First-principles data

## Sr2Ir4ZnGe3 (P-4m2)
r2SCAN meta-GGA results
interband ε2 (0.5 eV): 57
interband ε2 (0.75 eV): 43
interband ε2 (1 eV): 30
interband ε2 (1.25 eV): 27
interband ε2 (1.5 eV): 22
interband ε2 (2 eV): 20